DFT results

| crystal | system | functional | remark | ¹⁷O NMR quadrupolar coupling parameter C_Q [MHz] |
|---|---|---|---|---|
| low-density amorphous InGaZnO4 (4.75 g/cm³) | O atom (bonded to 2 In and 1 Ga; 3.09 Å from the defect) at interstitial H (charge -1; as a hydroxyl; nearest metals Ga at 2.4 Å, Zn at 2.7 Å, In at 2.7 Å, In at 2.9 Å and Ga at 2.9 Å) | HSE06 on r2SCAN geometries | such values missed their lab check; a learned potential made the glass; it may ionize in a larger cell; metals trap two of the electrons, and in HSE06 such forms are almost never as stable as charge +1 | 5.22 |